Calculated properties

r2SCAN+U predicts that Cs₃Ni₂O₅ in Cm, no. 8 (remark: the magnetic order is undecided) has a magnetic moment per atom of 0.10 Bohr magnetons per atom. r2SCAN+U+rVV10 predicts that AlCrF6 in Fm-3m has a magnetic moment per atom of 0.00 Bohr magnetons per atom. optB86b-vdW gives Cs2PtTe2 in Immm a magnetic moment per atom of 0.00 Bohr magnetons per atom. r2SCAN gives GdRh₄Pb in F4̄3m, no. 216 a magnetic moment per atom of 1.15 Bohr magnetons per atom. r2SCAN gives Ti₂N₂IBr in Pmm2, no. 25 a magnetic moment per atom of 0.00 Bohr magnetons per atom. r2SCAN+rVV10 predicts that La₃Au₃As₄ in I4̄3d, no. 220 has a magnetic moment per atom of 0.00 Bohr magnetons per atom. r2SCAN predicts that LaPdZn in P6̄2m, no. 189 has a magnetic moment per atom of 0.00 Bohr magnetons per atom. PBE gives LaNi₃Al₅ in P4mm, no. 99 a magnetic moment per atom of 0.00 Bohr magnetons per atom. r2SCAN gives CrFeBe₄ in F4̄3m, no. 216 a magnetic moment per atom of 0.00 Bohr magnetons per atom. HSE06 gives BaCd(SO4)2 in C2 a magnetic moment per atom of 0.00 Bohr magnetons per atom. r2SCAN+rVV10 predicts that CsLiHfO₃ in Cmcm, no. 63 has a magnetic moment per atom of 0.00 Bohr magnetons per atom. r2SCAN predicts that OsP4 in C2221 has a magnetic moment per atom of 0.00 Bohr magnetons per atom. r2SCAN gives Sc₂MgAl in Fm3̄m, no. 225 a magnetic moment per atom of 0.00 Bohr magnetons per atom. r2SCAN gives Ni₃ZrS₄ in Pm3̄n, no. 223 (remark: the magnetic order is undecided) a magnetic moment per atom of 0.00 Bohr magnetons per atom. r2SCAN predicts that Pb₂InTaO₆ in P2₁/c, no. 14 has a magnetic moment per atom of 0.00 Bohr magnetons per atom. r2SCAN+U predicts that Cs₂MnP₂O₇ in Cm, no. 8 has a magnetic moment per atom of 0.00 Bohr magnetons per atom. r2SCAN gives TlAgF₄ in I4₁/amd, no. 141 a magnetic moment per atom of 0.00 Bohr magnetons per atom. r2SCAN gives CsMnCl4 in R-3 a magnetic moment per atom of 0.67 Bohr magnetons per atom. r2SCAN gives Sc₅Mg in R3̄m, no. 166 a magnetic moment per atom of 0.70 Bohr magnetons per atom. r2SCAN predicts that Sr₄ZnRe₂O₁₂ in R3̄m, no. 166 has a magnetic moment per atom of 0.00 Bohr magnetons per atom. r2SCAN gives RuRh₂PtAl₄ in P4/mmm, no. 123 a magnetic moment per atom of 0.00 Bohr magnetons per atom. r2SCAN+rVV10 predicts that ThBi₂ in I4/mmm, no. 139 has a magnetic moment per atom of 0.00 Bohr magnetons per atom. r2SCAN+D4 gives AsSeS in P2₁/c, no. 14 a magnetic moment per atom of 0.00 Bohr magnetons per atom. r2SCAN gives ScNbIn2 in P4/mmm a magnetic moment per atom of 0.16 Bohr magnetons per atom.